| formula | case | method | remark | shortest Hf-F bond length between adsorbate and surface [Å] | shortest N-Ga bond length between adsorbate and surface [Å] | largest Hf-N bond length change upon adsorption [Å] | largest C-N bond length change upon adsorption [Å] | largest C-H bond length change upon adsorption [Å] |
|---|---|---|---|---|---|---|---|---|
| Hf(NEtMe)4 adsorbed on fluorinated β-Ga2O3(010), with 2.9 terminal F and 8.7 bridging F per nm² | coverage 0.49 × 10¹⁴ cm⁻², molecular state | r2SCAN+rVV10 | the surface is metastable, as it has a lower form; a bond of the surface opens | 2.18 | 1.99 | 0.237 | 0.080 | -0.017 |